Simulation summary

Crystal & System & Method & Remark & Minimum F-Cu distance [angstrom] & Mean Bader charge on solute F [e] & Voronoi volume averaged over the fluorine impurity atoms [Å3] \\
\hline
F segregated to the Σ75 (3 -4 0)/(2 -11 10) asymmetric grain boundary (52.2°) in fcc Cu & lowest-energy configuration found, 8.34 solute atoms/nm² & r2SCAN & the solute changed the boundary's structure & 1.96 & -0.73 & 12.0 \\